Simulation summary

Formula  Symmetry  Theory  Remark  Energy of mixing from Ti2N2O and Zr2N2O in the C2/m structure [meV/atom]
Zr3TiN4O2  Cm  HSE  doubtful: the cell and its end members may not have kept one structure  1.737
monoclinic ZrTiN2O  C2/m, #12  HSE  doubtful: the cell and its end members may not have kept one structure  -39.68
monoclinic ZrTi3N4O2  Cm, #8  HSE  doubtful: the cell and its end members may not have kept one structure  -3.779